| Crystal | Case | Functional | Remark | Result |
|---|---|---|---|---|
| reaction Ir(acac)(CO)2* → Ir(CH3C(O)CC(CH3)O)(CO)2* + H* on Ir(211) | acac: acetylacetonate | RPBE//rev-vdW-DF2 | this method puts whole depositions too far uphill | reaction energy with each species adsorbed separately -0.58 eV |
| *RuHCl(CO)₃ + *H → *RuCl(CO)₃ + *H₂ on Ru(0001) | - | RPBE//rev-vdW-DF2 | this method puts whole depositions too far uphill; a ligand is bound by another atom than usual | reaction energy with each species adsorbed separately 0.14 eV |
| clean molybdenum (110) surface | reaction MoO2(acac)2 → MoO(acac)2* + O* (MoO2(acac)2 = bis(acetylacetonato)dioxomolybdenum) at a full inhibitor layer of acetylacetone (enol) (bound by Hacac → C5H7O2* + ½ H2; 3.3 per nm²), 1.54 nm² of surface per supercell | rev-vdW-DF2//r2SCAN+rVV10 | not checked against measurements; the inhibitors move aside, over an unknown barrier | energy change of reaction from isolated reactants to adsorbed products -0.11 eV |
| scission of surface-bound Co(CO)₂(NO) into surface-bound Co(CO)(NO) and CO on the Co/Si termination of CoSi(100) | - | optB88-vdW//rev-vdW-DF2 | this method puts whole depositions too far uphill | reaction energy with each species adsorbed separately -0.52 eV |
| fluorinated (111) facet of bixbyite-phase In₂O₃ with 3.4 bridge-bonded F per nm² | etch step HBr(g) → Br (on 3 In) + H (on 1 O) (HBr splitting its H-Br bond, starting over In and O), simulation box with 1.78 nm² in-plane area | r2SCAN+rVV10 | not checked against measurements | energy change on forming the product from the separated reactants -2.02 eV |
| a-Si₃N₄ with 4.3 NH₂/nm² and 4.3 NH/nm² | reaction Mo(MeCp)(CO)2(NO) → Mo(MeCp)(CO)(NO)* + CO (Mo(MeCp)(CO)2(NO) = dicarbonyl(methylcyclopentadienyl)(nitrosyl)molybdenum) at a full inhibitor layer of acetic acid (bound by AcOH + NH2* → C2H3O2* + NH3; 4.3 per nm²), 1.16 nm² of surface per supercell | optB88-vdW//r2SCAN+rVV10 | not checked against measurements; its edge-sharing tetrahedra may be unusually reactive; one patch of a glass that a learned potential made; the slab has a lower form | energy change of reaction from isolated reactants to adsorbed products 0.95 eV; ΔE, separated reactants → separated products 1.21 eV |
| RhO(hfac)* → RhO* + hfac* on the Rh(211) surface | hfac: hexafluoroacetylacetonate | RPBE//rev-vdW-DF2 | this method puts whole depositions too far uphill | reaction energy with each species adsorbed separately -0.01 eV |
| methylated amorphous SiO₂ with 2.8 Si-CH₃/nm² and 1.4 OH/nm² (model of SiOCH) | reaction O-H* + MoCl5 → O-MoCl4* + HCl, 1.45 nm² of surface per supercell | HSE06-D3(BJ)//r2SCAN+rVV10 | not checked against measurements; one patch of a glass that a learned potential made; the slab may have a lower form | energy change of reaction from isolated reactants to adsorbed products -0.86 eV; ΔE, separated reactants → separated products -0.54 eV; desorption energy of the gaseous by-product 0.33 eV |
| HfSiO₄ with an amorphous structure | reaction Si-O + H2 → Si-H + H-O of one molecule with one Si-O bond, single site picked for low TS energy, d(Si–O) = 1.59 Å, attacked Si coordination 4 O, leaving O coordination 1 Si + 1 Hf, ∠Si–O–Hf = 103° | rev-vdW-DF2 on r2SCAN+rVV10 geometries | the same calculation in r2SCAN+rVV10 missed its lab check on reaction energies; a learned potential made the glass; other bonds change too; the search is unsure in glasses with a metal; the attacked bond doesn't fully break | ΔEr with respect to the isolated gas molecule and the empty glass host (exothermic if < 0) 0.60 eV |
| *CH₃CH(CH₃)NC(CH₃)NC(CH₂)CH₃ + *O → *CH₃CH(CH₃)NC(CH₃)NC(CH₂)CH₂ + *OH on Cu(111) | - | optB88-vdW//rev-vdW-DF2 | not checked against measurements | reaction energy with each species adsorbed separately -0.18 eV |
| Si(100)-(2×1):Cl with one Cl per dimer atom | reaction B2H6 → B2H5* + H* (opening one of the surface's Si-Si bonds), 1.18 nm² of surface per supercell | ωB97M-V//r2SCAN+rVV10 | not checked against measurements | energy change of reaction from isolated reactants to adsorbed products 0.76 eV |
| reaction chain-C6* → CCCCC* + C* on Si-terminated tetragonal WSi2(112) | chain-C6: a chain of bare carbon atoms | r2SCAN+rVV10//rev-vdW-DF2 | not checked against measurements; the surface itself rearranges | reaction energy with each species adsorbed separately 0.71 eV |
| reaction cyclo[CH(Si)CHCHCHCH]* → (Cp)* + Si* on Ni-terminated δ-Ni2Si(100) (axes b < a < c) | - | optB88-vdW//rev-vdW-DF2 | not checked against measurements; the surface itself rearranges | reaction energy with each species adsorbed separately 0.26 eV |
| conversion of adsorbed Mo(NH)F to adsorbed Mo(HF)N on Mo/N-terminated β-Mo₂N(001) | - | rev-vdW-DF2 | this method puts whole depositions too far uphill | reaction energy with each species adsorbed separately 2.02 eV |
| I atom transfer from adsorbed SiBrI to the Si-terminated TaSi₂(101̄2) surface, leaving SiBr* | - | optB88-vdW//rev-vdW-DF2 | not checked against measurements; the surface itself rearranges | reaction energy with each species adsorbed separately -0.92 eV |
| surface reaction MoO₂Br₂* + Si* → MoO₂Br* + SiBr* on the Si-terminated (112) surface of tetragonal MoSi₂ | - | r2SCAN+rVV10//rev-vdW-DF2 | this method puts whole depositions too far uphill; the surface itself rearranges | reaction energy with each species adsorbed separately -0.74 eV |
| step Ti(C₂H₅)(CH₃)Cl₂* + H* → Ti(CH₃)Cl₂* + C₂H₆* on the Al-terminated γ-TiAl(110) surface | - | RPBE//rev-vdW-DF2 | this method puts whole depositions too far uphill; may include the slab's own magnetism | reaction energy with each species adsorbed separately -0.41 eV |
| decomposition of surface-bound Co(CH₂CHCH₂)(CO) to surface-bound Co(CH₂CHCH₂) and CO on silicon-terminated CoSi₂(111) | - | r2SCAN+rVV10//rev-vdW-DF2 | this method puts whole depositions too far uphill | reaction energy with each species adsorbed separately -0.45 eV |
| native oxide of tungsten, modeled as amorphous WO₃ with 4.1 OH per nm² | reaction Ru(C6H6)(chd) → Ru(C6H6)* + chd (Ru(C6H6)(chd) = (benzene)(1,3-cyclohexadiene)ruthenium), 1.46 nm² of surface per supercell | HSE06-D3(BJ)//r2SCAN+rVV10 | not checked against measurements; its electronic state is in doubt; may be too low, as electrons probably enter the slab's coarsely sampled conduction band; one patch of a glass that a learned potential made | ΔE, separated reactants → separated products 0.33 eV |
| amorphous HfO₂ surface bearing 6.7 OH groups per nm² | reaction O-H* + HfCp2Cl2 → O-Hf(C5H5)2Cl* + HCl (HfCp2Cl2 = dichlorobis(cyclopentadienyl)hafnium) at a full inhibitor layer of (dimethylamino)trimethylsilane (bound by SiMe3(NMe2) + H* → SiC3H9* + C2H7N; 2.5 per nm²), less one molecule per cell,, 1.19 nm² of surface per supercell | r2SCAN+rVV10 | not checked against measurements; one patch of a glass that a learned potential made | ΔE, separated reactants → separated products 0.07 eV |
| amorphous Al₂O₃ surface bearing 7.2 OH groups per nm² | reaction [C2H5O]* + Hf(NMe2)4 → NMe2* + [C2H5O]Hf(NMe2)3 (Hf(NMe2)4 = tetrakis(dimethylamido)hafnium) at a full inhibitor layer of ethanol (bound by EtOH + OH* → C2H5O* + H2O; 5.4 per nm²), 1.11 nm² of surface per supercell | rev-vdW-DF2//r2SCAN+rVV10 | not checked against measurements; one patch of a glass that a learned potential made; the separated products may be too high; the slab has a lower form | ΔE, separated reactants → separated products 0.91 eV |
| AlH₃* → AlH₂* + H* on Al/Rh-terminated RhAl(110) | - | r2SCAN+rVV10//rev-vdW-DF2 | this method puts whole depositions too far uphill | reaction energy with each species adsorbed separately -0.10 eV |
| scission of surface-bound CH₃NCH into surface-bound CH₃ and HCN on the Si/Ti termination of Ti₅Si₃(0001) | - | optB88-vdW//rev-vdW-DF2 | not checked against measurements; the program warned about an electronic state; its magnetic state may differ from rev-vdW-DF2's | reaction energy with each species adsorbed separately -1.74 eV |
| bare MgO(100) | ligand transfer O* + CCl4 → O-CCl3* + Cl*, which hands Cl to a top Mg atom (originally bonded to 5 O), 1.41 nm² cell | r2SCAN+rVV10 | not checked against measurements; the ligand ends on another atom | energy of the product relative to the separated reactants -1.50 eV |